Computed values

We ran r²SCAN on Al1 Au1 Zr2 in Pmmm, orthorhombic and found that its Zr 4d PDOS per atom integrated over occupied states is 3.2, its E<sub>F</sub>-referenced center of mass of the occupied Zr 4d partial DOS is -1.87 eV, its Au 5d PDOS per atom integrated over occupied states is 9.5, its E<sub>F</sub>-referenced center of mass of the occupied Au 5d partial DOS is -5.16 eV, its Al 3p PDOS per atom integrated over occupied states is 2.4 and its E<sub>F</sub>-referenced center of mass of the occupied Al 3p partial DOS is -2.62 eV. When Cu1 F6 Ni1 Zn1 in P4<sub>2</sub>nm, tetragonal is calculated with r2SCAN+U, the hull distance is 14 meV/atom and the theoretical density is 4.94 g/cc.